Simulation summary

When NaGd2IrS2 (space group P-3m1) is calculated with r2SCAN, the maximum local magnetic moment is 6.99 μB, the net magnetization is 0.00 T and the energy gain of the FM state over the most stable alternative spin configuration is -4 meV per magnetic atom.